r²SCAN+D3(BJ) run on C₁₀H₆N₂Se₂ (P1̄) finished: atomic volume = 12.6 Å³ per atom